DFT results

compound	space group	functional	result
Y2W4Ni3C3	C2/c	r²SCAN	average Bader volume of Y 13.5 Å3; average Bader volume of W 14.6 Å3; average Bader volume of Ni 15.6 Å3; average Bader volume of C 10.6 Å3
hexagonal Mg$_3$Pt$_2$Sc$_3$	P$\bar{6}$2m	r²SCAN	average Bader volume of Sc 12.8 Å3; average Bader volume of Mg 15.5 Å3; average Bader volume of Pt 39.3 Å3
rhombohedral PbPoSeSn	R3m	r²SCAN+rVV10	average Bader volume of Pb 27.5 Å3; average Bader volume of Sn 26.0 Å3; average Bader volume of Po 40.9 Å3; average Bader volume of Se 31.7 Å3
Sr2Pb2Cu2RuO8Cl	P4/mmm	r²SCAN+U	average Bader volume of Sr 16.5 Å3; average Bader volume of Pb 21.8 Å3; average Bader volume of Cu 9.4 Å3; average Bader volume of Ru 9.5 Å3; average Bader volume of O 12.3 Å3; average Bader volume of Cl 27.8 Å3